Computed values

* LaMn2Si2C in P4/mmm, spins ferromagnetic: PBEsol density of states N(E) averaged over approximately EF ± 0.4 eV 0.714 states/eV per atom, spin polarization near the Fermi level -7.37 %, maximum local spin moment 0.282 μ_B
* AlPt2 in Pmma, #51, (001) biaxial strain, ε = +3%: TASK density of states N(E) averaged over approximately EF ± 0.4 eV 0.241 states/eV per atom